First-principles data

Task: estimate the r2SCAN meta-GGA result for CaO (F-43m).
Answer: net moment 0.00 μB per atom

Task: estimate the HSE06 hybrid DFT result for KNa<sub>2</sub>P (Fm-3m, #225).
Answer: calculated band gap 1.77 eV

Q: What does r2SCAN meta-GGA give for PbBiFeS4 (Imm2)?
A: The largest atomic moment is 3.47 μB, the magnetisation is 0.00 T and the lead of parallel spins over the best other order is -392 meV per magnetic atom.

Q: What does HSE06 hybrid DFT give for K<sub>2</sub>Ba<sub>2</sub>W<sub>3</sub>O<sub>12</sub> (P1, #1)?
A: The calculated band gap is 6.04 eV.